Computed values

compound  symmetry  system  method  remark  result
orthorhombic ZrNiGe  Pnma  hole carriers  r2SCAN + SOC  The undoped crystal's own electrons and holes change the coefficient by 10 μV/K or more up to 10²¹ per cm³ at 300 K, up to 10²¹ at 600 K and up to 10²¹ at 900 K, and the second set's often at heavier doping and lower temperature too. Those values, of which some even have their sign reversed, hang on the overlap, and on giving electrons and holes the same relaxation time. HSE06 gives these bands no gap  highest power factor normalised by the relaxation time at 300 K 2.4 ×10¹⁰ W/(m K² s); highest power factor normalised by the relaxation time at 600 K 0.49 ×10¹⁰ W/(m K² s)
LaInTeO6  P312  holes  r2SCAN + SOC  -  highest power factor normalised by the relaxation time at 300 K 19 ×10¹⁰ W/(m K² s); highest power factor normalised by the relaxation time at 600 K 22 ×10¹⁰ W/(m K² s); highest power factor normalised by the relaxation time at 900 K 21 ×10¹⁰ W/(m K² s)